First-principles data

| crystal | symmetry | system | theory | remark | result | measured |
|---|---|---|---|---|---|---|
| Ta3NbO10 | Amm2 | at 3 GPa | PET-MAD-S 1.6 (machine-learned potential) | without LO-TO splitting | highest zone-center phonon frequency 1022 cm-1 | - |
| α-Si3N4 | P31c | -1.5% uniaxial deformation along [0001] | GGA-PBEsol | - | mean electron effective mass 0.68 m_e | Si3N4 (amorphous): electron mass 0.5 m_e (film, approximate value) |
| InGa2As3 | I-4m2 | +2.4% biaxial strain in the (001) plane | GGA-PBE | - | volume 26.4 Å³/atom | - |
| PdCoSi | Pm | - | GGA-PBEsol | - | mean distance from the Pd site to its 13 nearest neighbours 2.709 Å | - |
| orthorhombic perovskite MgGeO3 | - | -1.5% uniaxial deformation along [001] | rigid-ion Morse (force field) | - | energy relative to the unstrained cell 2.112 meV/atom; uniaxial stress, positive in tension -4.823 GPa | - |
| cubic NiCr2Se4 | Fd-3m | - | GGA-PBE | doubtful | volume 19.5 Å³/atom | - |
| trigonal In2Ga3AlSb6 | P3m1 | - | PBE+D3(BJ) | doubtful: it includes the strain energy of another functional's geometry | formation energy -0.07 eV/atom | - |
| rhombohedral CoCu | R-3m | - | MEAM (force field) | without LO-TO splitting | highest zone-center phonon frequency 231 cm-1 | - |